DFT results

formula; case; theory; remark; result
am-In2O3; "In atom (bonded to 6 O; 2.89 Å from the defect) at interstitial H (charge -1; as H on metal; nearest metals In at 1.8 Å, In at 2.0 Å, In at 2.9 Å, In at 3.1 Å and In at 3.1 Å)"; r²SCAN; "such values missed their lab check, which had only other elements; a learned potential made the glass; usually not the lowest form at this charge; includes a lasting rearrangement of the glass; the sign means little, as η is near 1"; "quadrupole coupling C_Q of ¹¹⁵In 127 MHz; field-gradient asymmetry η 0.92"
a-In-Ga-O (cation ratio In:Ga = 2:1); "In atom (bonded to 6 O; 3.67 Å from the defect) (the lower in coupling of 2 such) at an O vacancy (charge 0; the missing O was bonded to 2 In and 1 Ga; nearest metals In at 1.6 Å, Ga at 1.7 Å, In at 2.6 Å, In at 3.3 Å and In at 3.6 Å)"; HSE06 on r²SCAN geometries; "such values missed their lab check, which had only other elements; a learned potential made the glass; the sign means little, as η is near 1"; quadrupole coupling C_Q of ¹¹⁵In 222 MHz